DFT results

hybrid DFT (HSE06) run on trigonal H6MgSr2 in P-3, No. 147 finished: calculated band gap = 3.72 eV
hybrid DFT (HSE06) run on rhombohedral CoFe4O8Zn in R3m, No. 160, temperature: 300 (remark: without scattering by spins) finished: lattice thermal conductivity along the most conductive direction at 300 K from the Boltzmann transport equation with HSE06 = 14.50 W/(m K), isotopically pure mean κL at 300 K (HSE06, BTE) = 13.98 W/(m K), a-axis lattice thermal conductivity at 300 K (BTE, HSE06) = 13.60 W/(m K), HSE06-BTE κl ∥ b at 300 K = 13.60 W/(m K), HSE06 lattice thermal conductivity κ_lat in the c direction at 300 K from the phonon Boltzmann equation = 14.50 W/(m K)